Calculations on MgYRh2Sn2 (P-3m1) with MACE-MPA-0 (machine-learned potential) yield a formation energy of -0.69 eV per atom.

Calculations on RbNaPo (P4/nmm) with r²SCAN yield a formation energy of -1.09 eV per atom.

With SevenNet-l3i5 (machine-learned potential), we obtain for RbKAgSb (No. 187) a formation energy of -0.32 eV per atom.

With OFR2, we obtain for UMn2 (No. 63) (remark: doubtful: it includes the strain energy of another functional's geometry) a formation energy of 0.00 eV per atom.